Computed values

* Sr2Ga2Ge [C2/m, no. 12]: r2SCAN bare intraband plasma frequency ħω_p 2.67 eV, lowest bare plasma energy over all polarisations 1.18 eV, energy of the lowest plasmon mode 12.19 eV, fraction of incident sunlight absorbed by an opaque specimen 52 %, visible transmittance T_vis at a film thickness of 10 nm 28 %, hyperbolic bandwidth 0.24 eV